r2SCAN+rVV10 predicts that CsRbSn2I4Br2 (P2_1) has a heat of formation of -1.13 eV atom⁻¹.
DFT-PBEsol predicts that Co21Zn2C6 (Fm-3m) has a heat of formation of 0.03 eV atom⁻¹.
DFT-r2SCAN predicts that RhIrPt (Pmmn) has a heat of formation of -0.02 eV atom⁻¹.
HSEsol predicts that MgZnTeSe (R3m) has a heat of formation of -0.97 eV atom⁻¹.
r2SCAN+rVV10 gives Sr2Sn (Pnma) a heat of formation of -0.77 eV atom⁻¹.
DFT-r2SCAN predicts that Y2Zr5O13 (P1) has a heat of formation of -3.80 eV atom⁻¹.
DFT-r2SCAN gives Sr2IrGa (Amm2) a heat of formation of -0.45 eV atom⁻¹.
r2SCAN+rVV10 predicts that SnP2O7 (P212121) has a heat of formation of -2.23 eV atom⁻¹.
DFT-r2SCAN gives Ba2PdGa (P21/m) a heat of formation of -0.53 eV atom⁻¹.
r2SCAN+rVV10 gives PdAg2 (I4/mmm) a heat of formation of -0.06 eV atom⁻¹.
DFT-r2SCAN gives Ni6GeP2 (P-62c) a heat of formation of -0.43 eV atom⁻¹.
DFT-r2SCAN predicts that Ti4Co4SnSb3H (Cm) has a heat of formation of -0.53 eV atom⁻¹.
r2SCAN+rVV10 predicts that K7NaSr8PbSn7HCl38F (P1) has a heat of formation of -2.12 eV atom⁻¹.
HSEsol predicts that LaTaO4 (C2/c) has a heat of formation of -3.43 eV atom⁻¹.
r2SCAN+rVV10 predicts that La2NiCl4 (I4/m) (no spin) has a heat of formation of -1.98 eV atom⁻¹.
DFT-r2SCAN gives CsTa34S4 (P4/mmm) a heat of formation of -0.24 eV atom⁻¹.
DFT-r2SCAN gives Li2ZrTeO6 (R3) a heat of formation of -2.30 eV atom⁻¹.
DFT-r2SCAN predicts that Hg3Ga2S6 (C2) (no spin) has a heat of formation of -0.48 eV atom⁻¹.
DFT-r2SCAN predicts that EuGa14SiAs16 (I-42m) has a heat of formation of -0.41 eV atom⁻¹.
DFT-HSE06 predicts that LiAgGaAlS4 (I-4) has a heat of formation of -1.03 eV atom⁻¹.
DFT-r2SCAN predicts that Ba2ZrTaO6 (Fm-3m) has a heat of formation of -3.37 eV atom⁻¹.
r2SCAN+rVV10 predicts that Y2ScO3(OH)Se (R-3m) has a heat of formation of -3.10 eV atom⁻¹.
When Al2(SeO4)3 (phase not stated) is measured, the formation enthalpy is -2561.7 kJ/mol (single crystal, 298.15 K, solution calorimetry). DFT-r2SCAN predicts that Al2(SeO4)3 (P2_13) has a heat of formation of -1.39 eV atom⁻¹.
DFT-r2SCAN gives CdIn2SiN4 (Pmn2_1) a heat of formation of -0.41 eV atom⁻¹.
r2SCAN+rVV10 predicts that ordered Ga0.5Al0.5Te (Cm) has a heat of formation of -0.44 eV atom⁻¹.
DFT-r2SCAN gives NaLaSb2O7 (Imma) a heat of formation of -2.19 eV atom⁻¹.
DFT-r2SCAN predicts that GdZr7O15F (Cm) has a heat of formation of -3.74 eV atom⁻¹.
DFT-r2SCAN predicts that Na2Mg2Hf4AgCdB10 (P3m1) has a heat of formation of -0.65 eV atom⁻¹.
DFT-r2SCAN gives Li4Hg2Al2SiS9 (C2) a heat of formation of -1.09 eV atom⁻¹.
DFT-r2SCAN gives Ti3Al2Si4 (Amm2) a heat of formation of -0.54 eV atom⁻¹.
In experiments on TiAl3 (DO22, I4/mmm), the formation enthalpy is -146.4 kJ/mol (298 K). DFT-r2SCAN predicts that TiAl3 (I4/mmm) has a heat of formation of -0.44 eV atom⁻¹.
r2SCANh gives Cu6MnHfSb6F42 (R-3) a heat of formation of -2.41 eV atom⁻¹.